Crystal; Space group; Case; Theory; Remark; Result
cleavage of the Si–Si bond in the Si cluster model SiHF2-SiH3 by aqueous OH⁻; -; with 3 extra explicit water molecules and 1 M etchant, via an associative route; ωB97M-V/C-PCM//B3LYP-D4; "this method missed its lab check; no saddle was found, so a constrained structure stands in for it"; ΔG‡(TS1) vs. separated reactants (Si–O formation + H transfer, 25 °C) 36.4 kJ/mol
Gd,Nb-codoped polar orthorhombic ZrO2 (Pca2₁) with 6.25% Gd and 6.25% Nb on the cation sites; -; 0 GPa, Zr28Gd2Nb2O64 quasirandom supercell, single configuration; LDA; -; "tr(ε^S)/3 (static, relative) 25.6; long-axis (a) static dielectric constant, strain-clamped 22.1; κ along b (static, fixed strain) 28.1; static dielectric tensor component ε_33 at fixed strain, with 3 along the polar axis c 26.7"
corundum (aluminium oxide); -; interstitial As (As_i), chemical potentials referenced to the elemental phases; r²SCAN with HSE06 band edges; "a lower state may be missing; an unsure finite-size correction; not checked against measurements"; "midgap formation energy 10.03 eV; most stable charge state with the Fermi level at midgap 3 e"
AlMe3 adsorbed on bare θ-TaN(0001), ending in Ta; -; molecular adsorbate, areal density 1.12 nm⁻²; r²SCAN+rVV10; "this method missed its lab check; counts from the monomer, though the vapour can be largely dimers; the surface is metastable, as it has a lower form; at best metastable, as a reacted form is lower in r2SCAN+rVV10"; adsorbate binding energy E_b (more negative = stronger binding) -2.59 eV
In in place of one Si atom 1.5 Å below the Si-terminated IrSi(011) surface; -; axes b < a < c; RPBE on rescaled rev-vdW-DF2 geometries; "the same calculation in rev-vdW-DF2 missed its lab check on pure metals; metastable, as the impurity lies lower away from the site; reference state: a whole plane shifted sideways, so it may depend on the slab's size"; E_seg (vs. equivalent site 4.5 Å deep, negative when this site is preferred) 0.17 eV
reaction YCl3(NH3)(g) + e⁻ → YCl3⁻(g) + NH3(g); -; -; CCSD(T)//ωB97X-D3(BJ); not checked against measurements; thermodynamic threshold (T = 0 K) -0.06 eV
clean Ru(0001); -; C atom (bonded to H, O and 2 C) of intact adsorbed AlMe2(OiPr), areal coverage of 0.99 per square nanometer; r²SCAN ΔSCF on r²SCAN+rVV10 geometries; "not checked against measurements; at best metastable, as a reacted form is lower"; "core-level C 1s binding-energy shift (relative to C bonded to H, O and 2 C in gaseous AlMe2(OiPr), after adding the adsorbate-free surface's work function) -0.73 eV; initial-state part of the C 1s shift (relative to C bonded to H, O and 2 C in gaseous AlMe2(OiPr), after adding the adsorbate-free surface's work function) 1.72 eV; final-state (screening) part of the C 1s shift (relative to C bonded to H, O and 2 C in gaseous AlMe2(OiPr), after adding the adsorbate-free surface's work function) -2.45 eV"
initially bare Si0.5Ge0.5(100), with buckled dimers (p(2×2)), after adsorbing 6.5 HF per nm²; -; removal of one surface atom as SiF4(g), 1.23 nm² cell; RPBE//r²SCAN+rVV10; "not checked against measurements; a rebuilt layer, which a real surface needn't reach; an upper bound; one random arrangement of the alloy"; lowest-energy removal cost among the sites examined, any ligands taken off the surface 0.63 eV
rocksalt-structured GaN with substitutional B at a cation fraction of 2.08%; -; 0 GPa, Ga47BN48 quasirandom supercell, single configuration; HSE06 on r²SCAN+rVV10 geometries; the same calculation in r2SCAN+rVV10 missed its lab check; energy relative to the wurtzite-type (B4) structure 946.8 meV per formula unit
YAG (Y3Al5O12); Ia-3d; Si on Y's site; r²SCAN with HSE06 band edges; "a charge may not be stable; this method missed its lab check on levels"; "zero-phonon line (ZPL) for hole capture at q = 0 4.56 eV; Franck–Condon relaxation energy on hole trapping by the 0 charge state 2.22 eV; average phonon energy for hole capture in charge state 0 43 meV; Huang–Rhys factor (lower bound) for hole capture in the 0 charge state 51.5; classical barrier ΔE_b for non-radiative hole capture in the 0 charge state 0.62 eV; PL FWHM (300 K, hole capture, initial charge 0) 0.88 eV"
methyl alcohol adsorbed on a bare (110)-oriented In0.5Ga0.5As substrate; -; molecular adsorbate, areal density 0.69 nm⁻²; r²SCAN+rVV10; "this method missed its lab check; the alloy is an ordered stand-in"; adsorbate binding energy E_b (more negative = stronger binding) -1.03 eV
clean (10-10)-oriented slab of wurtzite ZnO; -; reaction Zn(hfac)* + Hhfac(g) → Zn(hfac)2* + H* (on O) at a top Zn atom (originally bonded to 3 O), A = 1.34 nm² per surface cell; RPBE//r²SCAN+rVV10; "not checked against measurements; a state may be metastable; crowded by its periodic images"; reaction energy ΔE for taking up the ligand -0.38 eV
one additional O atom incorporated in an amorphous WSi2 matrix; -; mean value for the set of cells; r2SCAN; "not checked against measurements; the glass itself settled at a site, which makes this unsure; a learned potential made the glass"; "zero-point correction to the solution energy at the most stable site (from triplet O2 gas) 0.04 eV; zero-point correction to the activation energy of diffusion -0.03 eV"
monoclinic ZrO2(001) with a bridging hydroxyl coverage of 7.5 OH/nm²; -; reaction O-H* + ZrCp(NMe2)3 → O-Zr(C5H5)(NMe2)2* + HNMe2 (first ligand exchange), lateral cell area of 1.07 nm²; HSE06-D3(BJ)//r²SCAN+rVV10; not checked against measurements; "adsorption energy before reaction (negative if bound) -1.56 eV; E_rxn (separated products vs. separated reactants) -1.94 eV; E(separated products, best site found) − E(separated reactants) -2.53 eV; reaction energy from separated reactants to adsorbed products, before desorption -1.66 eV"
silicon nitride (Si3N4); -; primary N recoil, β-Si3N4 structure, PKA off the threefold axes with 3 Si neighbors, 182-atom supercell, 0 K, recoil direction [-0.03 -0.1 0.13 1], 60° from the direction to a bonded neighbor, impact parameter 0.3 Å with the Si atom 3.4 Å ahead, single trajectory, PKA energy 56.3 eV; r2SCAN; not checked against measurements; E_stored (relaxed defect configuration) 10.77 eV
MgO; Fm-3m; P on O's site, net spin 1 μB at charge +4 and 0 μB at charge +3; r2SCAN; "it has rearranged away from the named sites; one charge is never the lowest (negative U); an unsure charge correction; such values missed their lab check"; "reorganization energy in charge state +4, from the optimized geometry of charge state +3 1.15 eV; Huang–Rhys factor in charge state +4, starting from the geometry of charge state +3 18; effective vibrational quantum ħΩ at charge +4 along the generalized coordinate Q between charge states +4 and +3 57 meV; reorganization energy in charge state +3, from the optimized geometry of charge state +4 1.26 eV; Huang–Rhys factor in charge state +3, starting from the geometry of charge state +4 19; effective vibrational quantum ħΩ at charge +3 along the generalized coordinate Q between charge states +4 and +3 58 meV"
Pd3Si; Pnma; r2SCAN structure, axes c < a < b; LAK; -; "ballistic conductance per unit area across the (001) plane 0.214 ×10¹⁵ S/m²; ballistic conductance per unit area across the (100) plane 0.236 ×10¹⁵ S/m²; ballistic conductance per unit area across the (010) plane 0.260 ×10¹⁵ S/m²; ballistic conductance per unit area across the (110) plane 0.248 ×10¹⁵ S/m²; ballistic conductance per unit area across the (101) plane 0.237 ×10¹⁵ S/m²; ballistic conductance per unit area across the (011) plane 0.237 ×10¹⁵ S/m²"
gas-phase ion-pair formation e⁻ + InH2(SiMe3) → InH(SiMe3)⁺ + H⁻ + e⁻; -; -; r²SCAN-D4//ωB97X-D3(BJ); not checked against measurements; thermodynamic threshold (T = 0 K) 7.93 eV
antipolar Pbca phase of Hf0.5Zr0.5O2 with Pb substituted on 3.12% of the cation sites and 1.56% of the O sites vacant for charge compensation; -; 0 GPa, Zr16Hf15PbO63 quasirandom supercell, single configuration; r²SCAN+rVV10; -; "Bader charge of Pb (average) 1.37 e; Bader charge of Hf (average) 2.73 e; Bader charge of Zr (average) 2.69 e; Bader charge of O (average) -1.35 e"
a-InGaZnO (In:Ga:Zn = 5:1:3); -; "O atom (bonded to 3 In and 1 Zn; 3.23 Å from the defect) at interstitial H (charge -1; as H on metal; nearest metals Zn at 1.7 Å, In at 1.9 Å, In at 2.9 Å, Zn at 3.1 Å and In at 3.5 Å)"; HSE06 on r²SCAN geometries; "such values missed their lab check; a learned potential made the glass; usually not the lowest form at this charge; includes a lasting rearrangement of the glass"; electric quadrupole coupling constant C_Q of the O-17 nucleus 1.29 MHz
the reaction Mo(N(CH3)2)2* → Mo(CH3NCH2)(N(CH3)2)* + H* on Mo(110); -; -; harmonic transition-state theory on rev-vdW-DF2; this method missed its lab check on barriers; "log10 of the rate constant of the forward reaction in s⁻¹ at 200 °C 5.5; log10 of the rate constant of the forward reaction in s⁻¹ at 300 °C 6.7; log10 of the rate constant of the forward reaction in s⁻¹ at 400 °C 7.5; log10 of the reverse rate constant in s⁻¹ at 300 °C, per site at unit coverages -0.9"
4H-SiC:As (P63mc, 1.56% of C sites, [As] = 7.6×10²⁰ cm⁻³); -; ordered array of neutral impurities on hexagonal (h) sites, 4 nearest-neighbor Si, pure host's r2SCAN lattice, local symmetry 3m, spin-orbit coupling neglected; r2SCAN; "the same calculation in HSE06 missed its lab check; another form is close in energy, and other methods may prefer it"; "electron optical effective mass 0.421 m₀; unscreened plasma frequency 1.57 eV"
sigma-5 (210)[001] symmetric tilt grain boundary in fcc Rh with Mg impurity; -; A = 0.81 nm² per solute; r2SCAN; "not checked against measurements; the host has moments that may be an artifact"; segregation energy to the free surface, referenced to a substitutional solute in bulk Rh, most favourable site on either fracture surface (negative favours segregation) -1.19 eV
silicon-I; -; substitutional Zn impurity adjacent to a substitutional Bi impurity (ZnSi–BiSi), charge -1, atom: Bi with 3 Si at 2.62 Å and 1 Zn at 2.65 Å, part of the defect; PBEsol ΔSCF on r²SCAN geometries; "such values missed their lab check, which had only other elements; one k-point can split like atoms by about 0.3 eV; the frozen core may make Bi's shifts too large"; Bi 4f core-level shift with respect to Bi_Si in the +1 charge state -1.00 eV
a-InGaZnO (In:Ga:Zn = 1:3:2); -; In atom (bonded to 5 O at 2.04 to 2.20 Å), defect-free, melt-quenched sample 2; r²SCAN with semicore states; "such values missed their lab check, which had only other elements; a learned potential made the glass"; C_Q(¹¹⁵In) -257 MHz
gaseous SCl2; -; name: sulfur dichloride; ωB97X-D3(BJ); -; "stockholder (Hirshfeld) charge on S 0.08 e; Hirshfeld charge on each Cl atom -0.04 e"
ferroelectric orthorhombic hafnium dioxide; -; O self-interstitial (O_i), charge +1, spin 1/2, about C1 symmetry, nucleus: O with 3 Hf at 2.06 to 2.15 Å, 2.55 Å from the atom with the most spin; r²SCAN on HSE06 geometries; "this charge is never the stable one; the electron may be partly the host's own"; "nuclear quadrupole coupling constant of ¹⁷O 2.37 MHz; Voronoi atomic spin population ρ 0.046 electrons"
product complex (PC) for the ligand exchange Ga(CH3)3(g) + BCl3(g) → Ga(CH3)2Cl(g) + BCl2CH3(g); -; singlet spin state; ωB97X-D3(BJ); -; "gallium–carbon distance for the bond that the reaction cleaves 4.32 Å; Ga-C Mayer bond order (bond broken by the reaction) 0.00; boron–chlorine distance for the bond that the reaction cleaves 1.97 Å; B-Cl Mayer bond order (bond broken by the reaction) 0.81; distance between the Ga and Cl atoms that become bonded in the reaction 2.39 Å; Mayer bond order of the Ga–Cl bond formed in the reaction 0.48"
gaseous RuBr(CO)3; -; name: bromotricarbonylruthenium; binary-encounter-Bethe (BEB) theory on Hartree-Fock orbitals with an ωB97M-V threshold; "not checked against measurements; Hartree-Fock's electronic state may differ from DFT's"; "k_ion (Maxwellian electrons, k_BT = 2 eV) 5.8e-16 m³/s; k_ion (Maxwellian electrons, k_BT = 3 eV) 4e-15 m³/s; k_ion (Maxwellian electrons, k_BT = 5 eV) 2.3e-14 m³/s; k_ion (Maxwellian electrons, k_BT = 10 eV) 1.1e-13 m³/s"
O interstitial in an amorphous Ga-Zn mixed oxide (Ga:Zn = 1:1 by moles of metal); -; site with a peroxide configuration at q = 0, O–Ga and O–Zn bonds of 1.91 and 2.00 Å on one O and 1.89 and 2.32 Å on the other, respectively; r2SCAN; "a learned potential made the glass; not checked against measurements, and a related check on crystals missed; a single hole may be bound too weakly; one site in one model; a lower form of another sort isn't counted"; "(0/-) thermodynamic transition level below the conduction band edge 0.89 eV; (-/2-) thermodynamic transition level below the conduction band edge 1.62 eV; (0/-) thermodynamic transition level above the valence band edge 0.81 eV; (-/2-) thermodynamic transition level above the valence band edge 0.08 eV"
α-quartz germanium oxide; -; interstitial Zn (Zn_i); HSE06; "a further charge may be stable; a lower state may be missing; this method missed its lab check"; "highest stable charge state 2 e; q_min (lowest stable charge state) 0.00 e"
indium(III) arsenide (InAs); F-43m; substitutional Sn on the In sublattice at an anti-phase boundary on (110), after a lateral shift from the ideal structure, charge state +1; r2SCAN; -; "Bader charge on Sn at the site closest to the fault plane 0.56 e; nearest-neighbor distance of Sn on the site nearest the fault plane 2.635 Å; net atomic charge of Sn from Bader analysis, far from the fault 0.84 e; Sn nearest-neighbour distance far from the fault plane 2.642 Å"